compound; symmetry; system; expt.; method; remark; result
Co5Cu3; R-3m, No. 166; +1.5% biaxial strain in the (0001) plane; -; DFT (PBEsol); -; "lattice parameter a 5.018 angstrom; lattice parameter c 12.07 angstrom; density ρ 9.185 g/cm³; average nearest-neighbor distance ⟨dNN⟩ 2.479 angstrom; d_min(Co–first shell) 2.479 angstrom; distance from cobalt to the furthest atom in its first coordination sphere 2.509 angstrom"
TaP; P-6m2; -; -; DFT (LDA); -; "electronic density of states near the Fermi level (within about 0.2 eV) 0.164 states/eV per atom; mean magnitude of the group velocity on the Fermi surface 3.668 10⁵ m/s"
Pt5GaAs; P4/mmm, No. 123; -; -; TPSS; -; "spectral reflectance at 589 nm 64.74 %; real part of the complex refractive index at 589 nm 3.917; optical constant k at λ = 589 nm 4.500; real part of the complex refractive index at 193 nm 2.021; optical constant k at λ = 193 nm 2.052"
AlMoIrRh; Pmmm, No. 47; -; -; PET-OMat-S (machine-learned potential); -; formation energy per atom -0.28 eV atom⁻¹
Pt2B; P4/mmm, No. 123; -; -; revTPSS; -; electronic density of states near the Fermi level (within about 0.4 eV) 0.284 states/eV per atom
Zr3TiCo4Ge4; Pm, No. 6; +0.8% uniaxial strain along [100]; -; DFT (PBEsol); -; "electronic density of states near the Fermi level (within about 0.4 eV) 0.741 states/eV per atom; strain-induced change in total energy 0.510 meV atom⁻¹; uniaxial stress (+ tensile, − compressive) 1.612 GPa"
Zr2Co2Ag; P4/mbm, No. 127; -; -; vdW-DF3-opt2; -; atomic volume 15.9 Å³/atom
CrPt6P; P4/mmm, No. 123; -; -; HLE17; -; net magnetization 0.57 μ_B/atom
NaLi2AcP2; P-3m1, No. 164; -; -; DFT (PBEsol); -; "lowest zone-center optical phonon frequency (negative if imaginary) 101.1 cm⁻¹; strong optical absorption onset E_onset at 10 μm⁻¹ 1.425 eV; spectral reflectance at 589 nm 37.75 %; real part of the complex refractive index at 589 nm 3.701; optical constant k at λ = 589 nm 1.297; real part of the complex refractive index at 193 nm 1.099"
NaCl-type AlP; -; -; -; hybrid DFT (HSE06); -; "electronic density of states near the Fermi level (within about 0.2 eV) 0.241 states/eV per atom; mean magnitude of the group velocity on the Fermi surface 7.250 10⁵ m/s"
AlCuS2; R-3m; on the lattice of ScCuS2; unstrained AlCuS2 (I-42d): hole mass 1.1 m_e (single crystal, heavy holes, topmost valence band V1, from exciton translation mass 1.0-1.3, exciton reflectivity analysis); DFT (PBEsol); -; directionally averaged hole effective mass (harmonic mean) 0.823 m0
Y7LuC3N; R3m; -; -; BEEF-vdW; -; atomic volume 22.1 Å³/atom
Nb3Ta7; C2/m; on the lattice of Nb3Mo7; -; DFT (PBEsol); -; electronic density of states near the Fermi level (within about 0.2 eV) 1.176 states/eV per atom
Ag2AlBO4; I-4, No. 82; -; -; DFT (r2SCAN); -; electron effective mass 0.40 m0
VO; P63mc, No. 186; -; -; hybrid DFT (HSE06); -; calculated bandgap 0.00 eV
ZnHgSSe; P3m1, No. 156; -4.5% biaxial strain in the (10-10) plane; -; vdW-DF-C09; without LO-TO splitting; highest-frequency Γ mode without LO–TO splitting 330 cm⁻¹